DFT results

r²SCAN+U gives monoclinic Sc2CrF8(010) surface [#12] (terminated by 2 F over Sc2CrF4, from the bulk band edges) an ionization potential of 4.79 eV.

hybrid DFT (HSE06) gives hexagonal Ba3Ta6Si4O26(10-10) surface [#189] (terminated by 2 O over Ba, from the bulk band edges) an ionization potential of 8.47 eV.

r²SCAN+rVV10 predicts that hexagonal LaBr3(21-30) surface (terminated by 2 Br over Br and La, from the bulk band edges) has an ionization potential of 7.47 eV.

hybrid DFT (HSE06) predicts that the (100) surface of Cs3SbO3 [P213] (ending in 2 Cs over O, from the bulk band edges) has an ionization potential of 3.73 eV.

hybrid DFT (HSE06) gives rhombohedral Cs3(B12H12)Cl(11-20) surface [#166] (terminated by half a layer of Cs over 2 H, from the bulk band edges) an ionization potential of 6.18 eV.

DFT (r2SCAN) predicts that monoclinic Sr2RhSbO6(001) surface [#14] (terminated by Sr2O2 over 2 O, from the bulk band edges) has an ionization potential of 2.73 eV.

DFT (r2SCAN) gives orthorhombic KMnO4(100) surface [#62] (terminated by O over Mn, 2 O and KO, from the bulk band edges) an ionization potential of 8.66 eV.

hybrid DFT (HSE06) gives orthorhombic BiMg2VO6(010) surface [#63] (terminated by half a layer of O over BiMg2, from the bulk band edges) an ionization potential of 5.81 eV.

r²SCAN+rVV10 gives cubic Cd8Te7Se(100) surface [#216] (terminated by half a layer of Cd over Te3Se, from the bulk band edges) an ionization potential of 5.34 eV.

DFT (r2SCAN) predicts that triclinic Ca2CrN3(010) surface [#2] (terminated by Ca over N, from the bulk band edges) (remark: The ionisation energy lies outside the usual range, so it may be wrong) has an ionization potential of 1.73 eV.

DFT (r2SCAN) predicts that the (010) face of monoclinic BaVO2(PO4) [#14] (terminated by O over Ba, from the bulk band edges) has an ionization potential of 6.77 eV.

DFT (r2SCAN) gives rhombohedral YScO3(0001) surface [#148] (terminated by Sc over 3 O, from the bulk band edges) an ionization potential of 4.22 eV.

DFT (r2SCAN) gives monoclinic Sr3CuIrO6(11-1) surface [#15] (terminated by Sr over Sr and 2 O, from the bulk band edges) an ionization potential of 2.29 eV.

hybrid DFT (HSE06) predicts that the (111) surface of ZnPt(CN)4 [P42/mcm] (ending in half a plane of Pt over ZnCN, from the bulk band edges) has an ionization potential of 8.57 eV.

r²SCAN+rVV10 gives tetragonal Mg2CdZn2Te5(100) surface [#119] (terminated by Mg2CdZn2Te5 over Mg2CdZn2Te5, from the bulk band edges) an ionization potential of 5.64 eV.

r²SCAN+rVV10 predicts that the (10-110) surface of SnSb2Te4 [R-3m] (ending in Te over Sb, from the bulk band edges) has an ionization potential of 4.41 eV.

DFT (r2SCAN) gives monoclinic Ag2CdSiTeS3(110) surface [#8] (terminated by half a layer of Te over Cd, from the bulk band edges) an ionization potential of 5.23 eV.

DFT (r2SCAN) gives monoclinic CsNdP4O12(100) surface [#4] (terminated by O over O and P, from the bulk band edges) (remark: 4f levels left out) an ionization potential of 8.47 eV.

hybrid DFT (HSE06) gives rhombohedral TlTmTe2(10-14) surface [#166] (terminated by Te over TlTm, from the bulk band edges) (remark: 4f levels left out) an ionization potential of 4.02 eV.

hybrid DFT (HSE06) predicts that orthorhombic TlFe2S2(041) surface [#63] (terminated by half a layer of Tl over S, from the bulk band edges) has an ionization potential of 4.50 eV.

DFT (r2SCAN) predicts that tetragonal AlAsO4(112) surface [#82] (terminated by half a layer of O over AlAs, from the bulk band edges) has an ionization potential of 10.59 eV.

hybrid DFT (HSE06) gives the (110) surface of BaCoF5 [P212121] (ending in half a plane of F over F, F, 2 F and BaCoF2, from the bulk band edges) an ionization potential of 9.73 eV.

hybrid DFT (HSE06) gives orthorhombic BaCuScS3(130) surface [#63] (terminated by Cu over Ba, from the bulk band edges) an ionization potential of 4.40 eV.

DFT (r2SCAN) gives the (001) surface of Ca2Ge [Pnma] (ending in Ca over Ge, from the bulk band edges) an ionization potential of 2.61 eV.